First-principles data

Formula  Symmetry  Method  Magnetic moment per atom [Bohr magnetons per atom]
Al2SiS  I-42d, tetragonal  r2SCAN+rVV10  0.00
MnCoB3  Cmcm  DFT (r2SCAN)  0.00
Ni2SiO4  Fd-3m, cubic  DFT (r2SCAN)  0.00
rutile MnO2  -  DFT (PBEsol)  0.00